transition-state theory on optB88-vdW//r2SCAN+rVV10 (no better than guessing on published processes) gives the initial uptake of tricarbonyl(trimethylenemethane)ruthenium after the inhibitor bis(dimethylamino)dimethylsilane (100 Pa; a layer with a one-molecule gap in each cell wherever it stays) on pristine TiN(100) compared to amorphous Si3N4 bearing NH2 (4.3 nm⁻²) and NH (4.3 nm⁻²) (partial pressure of the precursor: 10 Pa) (remark: r2SCAN+rVV10 missed its lab check on sticking probabilities; first steps on ideal surfaces, not a film's selectivity; one patch of a glass that a learned potential made; the limits are for a further step that takes 1 s or no time; the slab has a lower form; this approach missed its lab check on selectivity) a lower limit of the base-10 logarithm of the rate of uptake on TiN(100) relative to that on Si3N4 at 350 °C of -0.8 and an upper bound of the log10 uptake-rate ratio of TiN(100) to Si3N4 at 350 °C of 9.0.